First-principles data

formula; case; functional; r(F–Hf) of the bond to the substrate prior to the kick [Å]; pre-kick Bader charge of the kicked F [e]; average net atomic charge (Bader) per Hf atom bonded to it before the recoil is applied [e]
(-111) surface of monoclinic HfO2, originally clean, then dosed with 1.5 HF per nm²; recoil ejection of F from the surface, F knocked outward at 0° to the surface normal, starting 0.07 Å below the highest atom, 1 F-Hf bond to the substrate, 1.31 nm² supercell at 0 K; r²SCAN; 1.96; -0.74; 2.66